{"formula": "triclinic C18H18FNO", "sg": "P-1", "xc": "r2SCAN+rVV10", "mean Bader charge (C) [e]": 0.11, "mean Bader charge (H) [e]": 0.06, "mean Bader charge (O) [e]": -1.12, "mean Bader charge (N) [e]": -1.21, "mean Bader charge (F) [e]": -0.70}
{"formula": "monoclinic IrAsP", "sg": "P21", "xc": "DFT (r2SCAN)", "gap slope with pressure [meV/GPa]": 13.0, "computed gap slope with log volume [eV]": -2.41, "hydrostatic bulk modulus [GPa]": 186}
{"formula": "orthorhombic TaFeCo", "sg": "Imma", "xc": "DFT (r2SCAN)", "states at Fermi level with spin-orbit coupling [per eV per atom]": 1.09, "cohesive energy with spin-orbit coupling [eV/atom]": 5.68}
{"formula": "trigonal Fe7Co2", "sg": "P-3m1", "xc": "r2SCAN + SOC", "magnetic anisotropy constant [MJ/m³]": 0.25, "magnetic anisotropy energy [meV per magnetic atom]": 0.018, "magnetic anisotropy field [T]": 0.25, "magnetic hardness parameter": 0.22, "bound on the energy product [kJ/m³]": 445, "spin magnetisation [T]": 2.49}
{"formula": "cubic MoNi4Rh", "sg": "F-43m", "xc": "r2SCAN + SOC", "orbital moments (spins along a, Ni) [μB]": 0.019, "orbital moments (spins along a, Rh) [μB]": 0.029}
{"formula": "K2SbB3O8", "sg": "P21/c", "xc": "DFT (r2SCAN)", "gap slope with pressure [meV/GPa]": 69.4, "computed gap slope with log volume [eV]": -3.71, "computed least direct gap slope with log volume [eV]": -3.06, "hydrostatic bulk modulus [GPa]": 53.5}
{"formula": "rhombohedral Hf3Zr3Al2", "sg": "R32", "xc": "DFT (r2SCAN)", "resistivity times mean free path along worst axis [×10⁻¹⁶ Ω m²]": 16.2, "spin polarisation of current [%]": 6}
{"formula": "monoclinic CuMgCl3", "sg": "P21/m", "xc": "r2SCAN+rVV10 shifted to the HSE06 gap", "refractive index at long wavelengths": 1.79, "electronic permittivity": 3.22, "refractive index at 589 nm": 1.82, "birefringence at long wavelengths": 0.060, "birefringence at 589 nm": 0.066, "Abbe number": 40}
{"formula": "rhombohedral CoTiF6", "sg": "R-3", "xc": "r2SCAN+U", "field gradient Vzz (Co) [×10²¹ V/m²]": 9.03, "field gradient's asymmetry (Co)": 0.00, "quadrupole coupling size (Co) [MHz]": 91.7, "highest NQR line (Co) [MHz]": 19.7, "field gradient Vzz (Ti) [×10²¹ V/m²]": -0.26, "field gradient's asymmetry (Ti)": 0.03}
{"formula": "tetragonal CsTl2ZnBr5", "sg": "I4/mcm", "xc": "r2SCAN+rVV10", "mean Bader charge (Cs) [e]": 0.84, "mean Bader charge (Tl) [e]": 0.70, "mean Bader charge (Zn) [e]": 1.01, "mean Bader charge (Br) [e]": -0.65}
{"formula": "SrAgBi", "sg": "Pnma", "xc": "r2SCAN+rVV10", "mean Bader charge (Sr) [e]": 1.40, "mean Bader charge (Ag) [e]": -0.37, "mean Bader charge (Bi) [e]": -1.03}
{"formula": "rhombohedral Sr6ScCr(BO3)6", "sg": "R-3", "xc": "r2SCAN+U", "mean Bader charge (Sr) [e]": 1.65, "mean Bader charge (Sc) [e]": 2.16, "mean Bader charge (Cr) [e]": 1.92, "mean Bader charge (B) [e]": 2.39, "mean Bader charge (O) [e]": -1.58}